Calculated properties

Ta(110) + 3.3 F nm⁻² (terrace), etch step *TaF3 + *F → TaF4(g) (the Ta is an adatom, and takes F from the terrace), 1.23 nm² supercell | transition-state theory on r²SCAN+rVV10 (remark: not checked against measurements; a lower path may exist; the products lie above the transition state) | log10 of the rate constant of crossing the barrier in s⁻¹ (from the start of the path, 25 °C): -0.7 | log10 of the rate constant of crossing the barrier in s⁻¹ (from the start of the path, 250 °C): 5.3 | log10 of the rate constant of crossing the barrier in s⁻¹ (from the start of the path, 600 °C): 8.6
β-Si$_3$N$_4$(0001) surface with 6.0 OH groups and 6.0 NH groups per nm², etch step (*N)2(*NH)SiF + HF(g) + NH3(g) → (*N)(*NH)SiF2 + *NH + NH3(g) (HF breaking the Si-N back bond (to *N), with NH3 as the proton's relay), cell area 1.50 nm² | transition-state theory on HSE06-D3(BJ)//r²SCAN+rVV10 with a ωB97M-V cluster correction (remark: r2SCAN+rVV10 missed its lab check on barriers; a proton is already shared or passed in the adsorbed state; the products lie above the transition state; the surface is metastable, as it has a lower form) | log10 of the rate constant of crossing the barrier in s⁻¹ (from the adsorbed state, 25 °C): -5.5 | log10 of the rate constant of crossing the barrier in s⁻¹ (from the adsorbed state, 250 °C): 2.6 | log10 of the rate constant of crossing the barrier in s⁻¹ (from the adsorbed state, 600 °C): 6.9
hydroxylated anatase TiO$_2$(001), OH_t density = 4.7 nm⁻² (t = terminal), reaction O-H* + O-Ti(OtBu)3* → (O)2Ti(OtBu)2* + tBuOH (later ligand exchange; following O-H* + Ti(OtBu)4 → O-Ti(OtBu)3* + tBuOH; the grafted Ti is bonded to one O and one OH of the surface), 1.28 nm² supercell | transition-state theory on rev-vdW-DF2//r²SCAN+rVV10 (remark: r2SCAN+rVV10 missed its lab check on barriers; the products lie above the transition state) | log10 of the rate constant of crossing the barrier in s⁻¹ (100 °C): 11.1 | log10 of the rate constant of crossing the barrier in s⁻¹ (200 °C): 11.4 | log10 of the rate constant of crossing the barrier in s⁻¹ (300 °C): 11.7 | log10 of the rate constant of crossing the barrier in s⁻¹ (400 °C): 11.9
clean Ge(001)-2×1, reaction H2Se(g) → SeH* + H* (dissociative adsorption) at the two atoms of one dimer (bare Ge and bare Ge), 2.56 nm² cell | transition-state theory on RPBE//r²SCAN+rVV10 (remark: r2SCAN+rVV10 missed its lab check on barriers) | log10 of the rate constant of crossing the barrier in s⁻¹ (from the adsorbed state, 300 °C): 10.7 | log10 of the rate constant of crossing the barrier in s⁻¹ (from the adsorbed state, 400 °C): 11.0 | log10 of the rate constant of crossing the barrier in s⁻¹ (from the adsorbed state, 500 °C): 11.1
(0001) surface of α-Al$_2$O$_3$, hydroxylated with 15.3 bridging OH per nm², reaction O-H* + Al2Cl6 → O-Al2Cl5* + HCl (first ligand exchange), cell area 1.37 nm² | transition-state theory on HSE06-D3(BJ)//r²SCAN+rVV10 (remark: r2SCAN+rVV10 missed its lab check on barriers; a barrierless path may exist; a higher saddle may lie on the way) | log10 of the rate constant of crossing the barrier in s⁻¹ (from the adsorbed state, 100 °C): -1.5 | log10 of the rate constant of crossing the barrier in s⁻¹ (from the adsorbed state, 200 °C): 1.6 | log10 of the rate constant of crossing the barrier in s⁻¹ (from the adsorbed state, 300 °C): 3.6 | log10 of the rate constant of crossing the barrier in s⁻¹ (from the adsorbed state, 400 °C): 5.1
glassy ZrF$_4$, ligand transfer F* + AlCl(CH3)2 → Cl* + AlF(CH3)2, which hands Cl to a top Zr atom (originally bonded to 6 F), 1.39 nm² supercell | transition-state theory on RPBE//r²SCAN+rVV10 (remark: r2SCAN+rVV10 missed its lab check on barriers; a higher saddle may lie on the way; a lower path may exist; one site of one small amorphous model; the products lie above the transition state) | log10 of the rate constant of crossing the barrier in s⁻¹ (from the adsorbed state, 150 °C): 11.2
NH$_2$-terminated α-cristobalite SiO$_2$(101) (4.9 groups per nm²), reaction N-H* + SiH2(NEt2)2 → N-SiH2(NEt2)* + HNEt2 (first ligand exchange), cell area 1.63 nm² | transition-state theory on HSE06-D3(BJ)//r²SCAN+rVV10 (remark: r2SCAN+rVV10 missed its lab check on barriers; the surface is metastable, as it has a lower form) | log10 of the rate constant of crossing the barrier in s⁻¹ (from the adsorbed state, 100 °C): -6.3 | log10 of the rate constant of crossing the barrier in s⁻¹ (from the adsorbed state, 200 °C): -2.4 | log10 of the rate constant of crossing the barrier in s⁻¹ (from the adsorbed state, 300 °C): 0.2 | log10 of the rate constant of crossing the barrier in s⁻¹ (from the adsorbed state, 400 °C): 2.0
Si(100)-(2×1), with one F on each dimer atom, etch step (*Si)2(*SiF)GeF + HF(g) → (*Si)2GeF2 + *SiHF (HF breaking the Ge-Si dimer bond; Ge in place of the reacting Si atom), 1.18 nm² cell | transition-state theory on rev-vdW-DF2//r²SCAN+rVV10 (remark: r2SCAN+rVV10 missed its lab check on barriers) | log10 of the rate constant of crossing the barrier in s⁻¹ (from the adsorbed state, 25 °C): -12.7 | log10 of the rate constant of crossing the barrier in s⁻¹ (from the adsorbed state, 250 °C): -1.7 | log10 of the rate constant of crossing the barrier in s⁻¹ (from the adsorbed state, 600 °C): 4.2
clean GaP(110) surface, reaction Mg(C5H5)2(g) → MgC5H5* + C5H5* (dissociative adsorption; MgC5H5 goes to the P atom and C5H5 to the Ga atom) at two bonded surface atoms (bare Ga and bare P), 1.25 nm² supercell | transition-state theory on rev-vdW-DF2//r²SCAN+rVV10 (remark: r2SCAN+rVV10 missed its lab check on barriers) | log10 of the rate constant of crossing the barrier in s⁻¹ (from the adsorbed state, 400 °C): 4.5 | log10 of the rate constant of crossing the barrier in s⁻¹ (from the adsorbed state, 550 °C): 6.0 | log10 of the rate constant of crossing the barrier in s⁻¹ (from the adsorbed state, 700 °C): 7.1
hydroxylated monoclinic HfO$_2$(001), with 7.6 bridging OH per nm², reaction O-H* + TiCl4 → O-TiCl3* + HCl (first ligand exchange), cell area 1.06 nm² | transition-state theory on r²SCAN+rVV10 (remark: this method missed its lab check on barriers; a lower path may exist) | log10 of the rate constant of crossing the barrier in s⁻¹ (from the adsorbed state, 100 °C): -8.2 | log10 of the rate constant of crossing the barrier in s⁻¹ (from the adsorbed state, 200 °C): -3.6 | log10 of the rate constant of crossing the barrier in s⁻¹ (from the adsorbed state, 300 °C): -0.6 | log10 of the rate constant of crossing the barrier in s⁻¹ (from the adsorbed state, 400 °C): 1.4
hydroxylated β-Ga2O3(010), with 5.8 terminal OH and 5.8 bridging OH per nm², reaction O-H* + Ga(tBu)3 → O-Ga(tBu)2* + isobutane (first ligand exchange), 1.37 nm² cell | transition-state theory on r²SCAN+rVV10 (remark: this method missed its lab check on barriers; a lower path may exist) | log10 of the rate constant of crossing the barrier in s⁻¹ (from the adsorbed state, 100 °C): 1.3 | log10 of the rate constant of crossing the barrier in s⁻¹ (from the adsorbed state, 200 °C): 3.8 | log10 of the rate constant of crossing the barrier in s⁻¹ (from the adsorbed state, 300 °C): 5.4 | log10 of the rate constant of crossing the barrier in s⁻¹ (from the adsorbed state, 400 °C): 6.6
hydroxylated bixbyite Y$_2$O$_3$(111) (3.1 bridging OH nm⁻²), reaction O-H* + WF6 → O-WF5* + HF (first ligand exchange), 1.94 nm² supercell | transition-state theory on RPBE//r²SCAN+rVV10 (remark: r2SCAN+rVV10 missed its lab check on barriers; a higher saddle may lie on the way; a more strongly bound state lies off this path; other bonds change too) | log10 of the rate constant of crossing the barrier in s⁻¹ (from the adsorbed state, 100 °C): -8.2 | log10 of the rate constant of crossing the barrier in s⁻¹ (from the adsorbed state, 200 °C): -3.8 | log10 of the rate constant of crossing the barrier in s⁻¹ (from the adsorbed state, 300 °C): -1.0 | log10 of the rate constant of crossing the barrier in s⁻¹ (from the adsorbed state, 400 °C): 1.0
Al-adatom-stabilized clean AlN(0001)-(2×2) surface, reaction AlCl3(g) → AlCl2* + Cl* (dissociative adsorption; AlCl2 goes to the Al adatom and Cl to the Al rest atom) at an adatom and the nearest rest atom (bare Al and bare Al), 1.00 nm² supercell | transition-state theory on rev-vdW-DF2//r²SCAN+rVV10 (remark: r2SCAN+rVV10 missed its lab check on barriers; a barrierless path may exist; a lower path may exist; one fragment hasn't reached its own site; the saddle may be that of another motion) | log10 of the rate constant of crossing the barrier in s⁻¹ (from the adsorbed state, 1100 °C): 11.0 | log10 of the rate constant of crossing the barrier in s⁻¹ (from the adsorbed state, 1350 °C): 11.4 | log10 of the rate constant of crossing the barrier in s⁻¹ (from the adsorbed state, 1600 °C): 11.6
Ge(001)-(2×1)-Cl surface, reaction SiH2(g) + Cl* → SiH2Cl* (insertion in a surface bond) at a surface Sn atom next to Ge, 2.56 nm² supercell | transition-state theory on ωB97M-V//r²SCAN+rVV10 with a CCSD(T) cluster correction (remark: not checked against measurements; a lower path may exist) | log10 of the rate constant of crossing the barrier in s⁻¹ (from the adsorbed state, 300 °C): 10.8 | log10 of the rate constant of crossing the barrier in s⁻¹ (from the adsorbed state, 400 °C): 11.0 | log10 of the rate constant of crossing the barrier in s⁻¹ (from the adsorbed state, 500 °C): 11.1
otherwise clean GaAs(110), reaction Cl* + H* → HCl(g) (recombinative desorption) at two bonded surface atoms (Ga-Cl and As-H), 1.35 nm² cell | transition-state theory on HSE06-D3(BJ)//r²SCAN+rVV10 (remark: r2SCAN+rVV10 missed its lab check on barriers) | log10 of the rate constant of crossing the barrier in s⁻¹ (400 °C): 2.9 | log10 of the rate constant of crossing the barrier in s⁻¹ (550 °C): 4.8 | log10 of the rate constant of crossing the barrier in s⁻¹ (700 °C): 6.1
Cl-terminated Si$_{0.5}$Ge$_{0.5}$(100)-(2×1) with one Cl per dimer atom, etch step (*Si)GeCl3 → *SiCl + GeCl2(g) (GeCl2 leaving; once the site has reacted with 2 Cl2), at the Ge that starts bonded to Cl at 2.18, Cl at 2.18, Cl at 2.20, Cl at 2.77 and Si at 2.53 Å, whose 2.18 Å bond breaks, whose 2.53 Å bond breaks, 1.22 nm² cell | transition-state theory on HSE06-D3(BJ)//r²SCAN+rVV10 with a ωB97M-V cluster correction (remark: r2SCAN+rVV10 missed its lab check on barriers; a lower path may exist; includes the strain of a crowded layer; one random arrangement of the alloy) | log10 of the rate constant of crossing the barrier in s⁻¹ (25 °C): 5.5 | log10 of the rate constant of crossing the barrier in s⁻¹ (250 °C): 8.7 | log10 of the rate constant of crossing the barrier in s⁻¹ (600 °C): 10.4
α-AlF$_3$ (11$\bar{2}$0), ligand transfer F* + AlCl(CH3)2 → CH3* + AlFCl(CH3), which hands CH3 to a top Al atom (originally bonded to 5 F), 1.39 nm² supercell | transition-state theory on rev-vdW-DF2//r²SCAN+rVV10 (remark: r2SCAN+rVV10 missed its lab check on barriers; a higher saddle may lie on the way; a lower path may exist; the products lie above the transition state) | log10 of the rate constant of crossing the barrier in s⁻¹ (from the adsorbed state, 150 °C): 8.0 | log10 of the rate constant of crossing the barrier in s⁻¹ (from the adsorbed state, 250 °C): 9.0 | log10 of the rate constant of crossing the barrier in s⁻¹ (from the adsorbed state, 350 °C): 9.6
clean monoclinic ZrO$_2$($\bar{1}$11) surface, ligand transfer O* + TiF4 → O-TiF3* + F*, which hands F to a top Zr atom (originally bonded to 6 O), 1.33 nm² supercell | transition-state theory on HSE06-D3(BJ)//r²SCAN+rVV10 (remark: not checked against measurements; this method's largest rise lies between other states) | log10 of the rate constant of crossing the barrier in s⁻¹ (from the adsorbed state, 150 °C): 10.3 | log10 of the rate constant of crossing the barrier in s⁻¹ (from the adsorbed state, 250 °C): 11.0 | log10 of the rate constant of crossing the barrier in s⁻¹ (from the adsorbed state, 350 °C): 11.4
bare Nb(110), reaction NH3 → NH2* + H* (dissociative adsorption), 1.23 nm² cell | transition-state theory on r²SCAN+rVV10 (remark: this method missed its lab check on barriers) | log10 of the rate constant of crossing the barrier in s⁻¹ (from the adsorbed state, 100 °C): 7.3 | log10 of the rate constant of crossing the barrier in s⁻¹ (from the adsorbed state, 200 °C): 8.4 | log10 of the rate constant of crossing the barrier in s⁻¹ (from the adsorbed state, 300 °C): 9.1 | log10 of the rate constant of crossing the barrier in s⁻¹ (from the adsorbed state, 400 °C): 9.6
Ti(0001) + 0.8 I nm⁻² (terrace), etch step *TiI3 + *I → TiI4(g) (the Ti is an adatom, and takes I from the terrace), 1.19 nm² supercell | transition-state theory on r²SCAN+rVV10 (remark: not checked against measurements; r2SCAN+rVV10's magnetism here may be an artefact; the products lie above the transition state) | log10 of the rate constant of crossing the barrier in s⁻¹ (25 °C): 5.2 | log10 of the rate constant of crossing the barrier in s⁻¹ (250 °C): 8.3 | log10 of the rate constant of crossing the barrier in s⁻¹ (600 °C): 10.0
otherwise clean InSb(110), reaction H* + H* → H2(g) (recombinative desorption) at two bonded surface atoms (In-H and Sb-H), 1.80 nm² cell | transition-state theory on r²SCAN+rVV10 (remark: this method missed its lab check on barriers) | log10 of the rate constant of crossing the barrier in s⁻¹ (300 °C): 3.7 | log10 of the rate constant of crossing the barrier in s⁻¹ (400 °C): 5.1 | log10 of the rate constant of crossing the barrier in s⁻¹ (500 °C): 6.2
otherwise H-covered 3C-SiC(001)-2×1, reaction SiH3* + H* → SiH2* + H2(g) (elimination from an adsorbed fragment; the group's H leaves with the other site's H) at the two atoms of one dimer (Si-SiH3 and Si-H), 1.52 nm² supercell | transition-state theory on HSE06-D3(BJ)//r²SCAN+rVV10 (remark: not checked against measurements) | log10 of the rate constant of crossing the barrier in s⁻¹ (1100 °C): 2.5 | log10 of the rate constant of crossing the barrier in s⁻¹ (1350 °C): 4.2 | log10 of the rate constant of crossing the barrier in s⁻¹ (1600 °C): 5.4
Cl-covered GaN(0001) having three Cl atoms for each four uppermost Ga, ligand transfer Cl* + Hhfac → hfac* + HCl, which hands hfac to a top Ga atom (originally bonded to 3 N and 2 Cl), 1.05 nm² supercell | transition-state theory on ωB97M-V//r²SCAN+rVV10 (remark: r2SCAN+rVV10 missed its lab check on barriers; a higher saddle may lie on the way; a lower path may exist; the polar slab has an unscreened field) | log10 of the rate constant of crossing the barrier in s⁻¹ (from the adsorbed state, 150 °C): -0.2 | log10 of the rate constant of crossing the barrier in s⁻¹ (from the adsorbed state, 250 °C): 2.2 | log10 of the rate constant of crossing the barrier in s⁻¹ (from the adsorbed state, 350 °C): 3.8
hexagonal La$_2$O$_3$(0001) hydroxylated to 10.0 OH/nm², reaction O-AlMe2* + H2O → O-AlMe(OH)* + CH4 (co-reactant's ligand exchange; following O-H* + AlMe3 → O-AlMe2* + CH4; the grafted Al is bonded to one O and one OH of the surface), 1.20 nm² supercell | transition-state theory on HSE06-D3(BJ)//r²SCAN+rVV10 (remark: r2SCAN+rVV10 missed its lab check on barriers; a higher saddle may lie on the way; the barrier may be largely the molecule's release from another site) | log10 of the rate constant of crossing the barrier in s⁻¹ (from the adsorbed state, 400 °C): 4.2